Calculated properties

Within RPBE on r2SCAN geometries, Ti solute in tungsten carbide (WC) (P-6m2, No. 187) (element-rich limits at μ_i = μ_i(pure element) or where a vacancy formation energy reaches zero, other compounds neglected) (remark: the same calculation in r2SCAN missed its lab check; may not be converged with the cell's size; this route is in doubt) is found to have an equilibrium activation energy Q for diffusion via W vacancies in the W-rich limit, measured from its lowest-energy site of 9.43 eV and an activation energy for W-vacancy-mediated diffusion at equilibrium under C-rich conditions, referenced to the most stable site of 9.03 eV.